DFT results

With transition-state theory on r2SCAN+rVV10 with PBEsol's prefactor, we obtain for a single ruthenium adatom at an A-type step, with its square microfacet, on Rh(111) (remark: this method missed its lab check on barriers; functionals disagree on its spin; the slab's magnetism may be an artefact; the prefactor is assumed, and may be tenfold off) a per-path rate constant for interlayer exchange down the step at 25 °C of 4.1e+08 s⁻¹, a per-path rate constant for interlayer exchange down the step at 100 °C of 2.6e+09 s⁻¹, a per-path rate constant for interlayer exchange down the step at 250 °C of 2.1e+10 s⁻¹ and a per-path rate constant for interlayer exchange down the step at 400 °C of 6.9e+10 s⁻¹.
Calculations on a single molybdenum adatom at an A-type step, with its square microfacet, on Ru(0001) with transition-state theory on RPBE with PBEsol's prefactor (remark: the same calculation in r2SCAN+rVV10 missed its lab check on barriers; the prefactor is assumed, and may be tenfold off) yield a per-path rate constant for interlayer exchange down the step at 25 °C of 1.1e+06 s⁻¹, a per-path rate constant for interlayer exchange down the step at 100 °C of 2.2e+07 s⁻¹, a per-path rate constant for interlayer exchange down the step at 250 °C of 6.5e+08 s⁻¹ and a per-path rate constant for interlayer exchange down the step at 400 °C of 4.3e+09 s⁻¹.
With transition-state theory on RPBE with r2SCAN+rVV10's prefactor, we obtain for a single Cu adatom at a B step (with a triangular microfacet), with Ta in every second site of its edge, of Cu(111) (remark: the same calculation in r2SCAN+rVV10 missed its lab check on barriers; the adatom is metastable, as it's lower once it enters or rearranges the surface; the added element's arrangement is assumed; the prefactor is assumed, and may be tenfold off; only a scale, as the barrier is under 3 kT) a per-path rate constant for interlayer exchange down the step at 100 °C of 1.6e+11 s⁻¹, a per-path rate constant for interlayer exchange down the step at 250 °C of 3.4e+11 s⁻¹ and a per-path rate constant for interlayer exchange down the step at 400 °C of 5.1e+11 s⁻¹.
Calculations on a single Mo adatom at an A step (with a square microfacet) of Co(0001) with transition-state theory on r2SCAN+rVV10 with RPBE's prefactor (remark: this method missed its lab check on barriers; functionals disagree on its spin; the prefactor is assumed, and may be tenfold off; only a scale, as the barrier is under 3 kT) yield a per-path rate constant for interlayer exchange down the step at 250 °C of 1.8e+11 s⁻¹ and a per-path rate constant for interlayer exchange down the step at 400 °C of 3.4e+11 s⁻¹.
Calculations on a single Ir adatom at an A step (with a square microfacet), with Co in every second site of its edge, of Ir(111) with transition-state theory on r2SCAN+rVV10 with PBEsol's prefactor (remark: this method missed its lab check on barriers; the adatom is metastable, as it's lower once it enters or rearranges the surface; the added element's arrangement is assumed; the prefactor is assumed, and may be tenfold off) yield a per-path rate constant for interlayer exchange down the step at 25 °C of 2.6e+09 s⁻¹, a per-path rate constant for interlayer exchange down the step at 100 °C of 1e+10 s⁻¹, a per-path rate constant for interlayer exchange down the step at 250 °C of 5.1e+10 s⁻¹ and a per-path rate constant for interlayer exchange down the step at 400 °C of 1.2e+11 s⁻¹.
With transition-state theory on PBEsol, we obtain for Pt/Pt(111), single adatom at a B-type step (remark: the same calculation in r2SCAN+rVV10 missed its lab check on barriers; the prefactor is assumed, and may be tenfold off) a per-path rate constant for interlayer exchange down the step at 25 °C of 0.37 s⁻¹, a per-path rate constant for interlayer exchange down the step at 100 °C of 130 s⁻¹, a per-path rate constant for interlayer exchange down the step at 250 °C of 110000 s⁻¹ and a per-path rate constant for interlayer exchange down the step at 400 °C of 4.4e+06 s⁻¹.
Calculations on Rh adatom at a close-packed Mo(110) step with transition-state theory on RPBE with r2SCAN+rVV10's prefactor (remark: the same calculation in r2SCAN+rVV10 missed its lab check on barriers; the prefactor is assumed, and may be tenfold off) yield a per-path rate constant for interlayer exchange down the step at 25 °C of 3.5e-05 s⁻¹, a per-path rate constant for interlayer exchange down the step at 100 °C of 0.079 s⁻¹, a per-path rate constant for interlayer exchange down the step at 250 °C of 530 s⁻¹ and a per-path rate constant for interlayer exchange down the step at 400 °C of 71000 s⁻¹.
With transition-state theory on r2SCAN+rVV10, we obtain for Ag/Ag(111), single adatom at a B-type step (remark: this method missed its lab check on barriers; the prefactor is assumed, and may be tenfold off) a per-path rate constant for interlayer exchange down the step at 25 °C of 1.7e+09 s⁻¹, a per-path rate constant for interlayer exchange down the step at 100 °C of 6.3e+09 s⁻¹ and a per-path rate constant for interlayer exchange down the step at 250 °C of 2.9e+10 s⁻¹.
With transition-state theory on RPBE with PBEsol's prefactor, we obtain for Rh adatom at a close-packed Ta(110) step (remark: the same calculation in r2SCAN+rVV10 missed its lab check on barriers; the prefactor is assumed, and may be tenfold off) a per-path rate constant for interlayer exchange down the step at 25 °C of 1.1e-05 s⁻¹, a per-path rate constant for interlayer exchange down the step at 100 °C of 0.031 s⁻¹, a per-path rate constant for interlayer exchange down the step at 250 °C of 260 s⁻¹ and a per-path rate constant for interlayer exchange down the step at 400 °C of 39000 s⁻¹.
With transition-state theory on RPBE with r2SCAN+rVV10's prefactor, we obtain for a single Au adatom at a B step (with a triangular microfacet) of Au(111) (remark: the same calculation in r2SCAN+rVV10 missed its lab check on barriers; the prefactor is assumed, and may be tenfold off) a per-path rate constant for interlayer exchange down the step at 25 °C of 1.2e+06 s⁻¹, a per-path rate constant for interlayer exchange down the step at 100 °C of 2e+07 s⁻¹, a per-path rate constant for interlayer exchange down the step at 250 °C of 4.9e+08 s⁻¹ and a per-path rate constant for interlayer exchange down the step at 400 °C of 2.9e+09 s⁻¹.
Calculations on a single Al adatom at a B step (with a triangular microfacet) of Al(111) with transition-state theory on RPBE with r2SCAN+rVV10's prefactor (remark: the same calculation in r2SCAN+rVV10 missed its lab check on barriers; the prefactor is assumed, and may be tenfold off; only a scale, as the barrier is under 3 kT) yield a per-path rate constant for interlayer exchange down the step at 25 °C of 3.7e+11 s⁻¹, a per-path rate constant for interlayer exchange down the step at 100 °C of 5.9e+11 s⁻¹, a per-path rate constant for interlayer exchange down the step at 250 °C of 9.9e+11 s⁻¹ and a per-path rate constant for interlayer exchange down the step at 400 °C of 1.3e+12 s⁻¹.
With transition-state theory on PBEsol with r2SCAN+rVV10's prefactor, we obtain for Ta adatom at a close-packed W(110) step (remark: the same calculation in r2SCAN+rVV10 missed its lab check on barriers; the prefactor is assumed, and may be tenfold off) a per-path rate constant for interlayer exchange down the step at 25 °C of 1.3e-10 s⁻¹, a per-path rate constant for interlayer exchange down the step at 100 °C of 3.6e-06 s⁻¹, a per-path rate constant for interlayer exchange down the step at 250 °C of 0.40 s⁻¹ and a per-path rate constant for interlayer exchange down the step at 400 °C of 250 s⁻¹.